InSnNb2S4 [P3m1, #156] by r2SCAN+rVV10 -> magnetic moment 0.0 μB per atom
Cs2SnF4 [I4/mmm, #139] by r²SCAN -> magnetic moment 0.0 μB per atom
ScHf8Mo4Sn3B20 [P-3m1] by r²SCAN -> magnetic moment 0.0 μB per atom
SrCa(SO4)2 [Pmmn, #59] by HSE06 -> magnetic moment 0.0 μB per atom
Cd7GaP16 [P1, #1] by r2SCANh -> magnetic moment 0.0 μB per atom
sodium tetrasilicate [P21/c, #14] by r2SCAN+rVV10 -> magnetic moment 0.0 μB per atom
W3AlSi [P4/nmm, #129] by r²SCAN -> magnetic moment 0.0 μB per atom
W15Sn2Bi3 [P4/mmm] by r2SCAN+rVV10 -> magnetic moment 0.0 μB per atom
Heusler Ru2VGa by r2SCAN+rVV10 -> magnetic moment 0.0 μB per atom
Y5W4Mo2O26 [P-1, #2] by r2SCAN+U (remark: the magnetic order is undecided) -> magnetic moment 0.0 μB per atom
PbMg15Te16 [I-43m] by r²SCAN -> magnetic moment 0.0 μB per atom
Mg4ZnO5 [Cmc21, #36] by HSE06 -> magnetic moment 0.0 μB per atom